{"compound": "CH3/Si(111) at full coverage, one CH3 per surface Si atom", "system": "one impact of a neutral 25 eV Ar atom, along the surface normal, aiming point 0.1 Å from the uppermost Si atom, trajectory missing H 2.3 Å above the top by 0.96 Å and H 2.3 Å above the top by 0.99 Å, 0 K slab, at the instant of maximum force on the projectile", "method": "RPBE on r2SCAN geometries", "remark": "not checked against measurements; one trajectory, not a mean", "E_pot relative to the resting slab plus the isolated projectile [eV]": 8.49}